* CaZnGa3(100) (I-4m2), 6.2 Å thick film: DFT-PBEsol (remark: doubtful) density of states within about 0.2 eV of the Fermi energy 0.530 states/eV per atom
* NaPbIrH6(110) (F-43m), 10.4 Å thick film: hybrid DFT (HSE06) film thickness measured between the outermost atomic centers 9.936 Å, shortest nearest-neighbor distance 1.641 Å
* YRhF6 (R-3): PBEsol+DMFT highest long-lived on-site d-electron moment in the paramagnetic (PM) phase 0.000 μ_B, max. d-shell μ_inst 0.780 μ_B
* Ba2Zn2Al(010) (C2/m), 9.9 Å thick film: r2SCAN+SOC work function 2.49 eV
* Sr8Ag(100) (I4/mmm), 13.7 Å thick film: optB88-vdW (remark: doubtful: it includes the strain energy of another functional's geometry) surface energy per unit area 0.40 J/m^2
* Ti3FeCoZn (I4/mmm): PET-OMat-S (machine-learned potential) K0 138 GPa
* LaZnNiGe2 (I-4m2), Au(Zn), 1 out of 5: DFT-PBEsol ΔE_sub 0.06 eV
* TiIr3 (P63/mmc): PET-MAD-S 1.6 (machine-learned potential) (remark: without LO-TO splitting) highest-frequency Γ mode without LO–TO splitting 231 cm^-1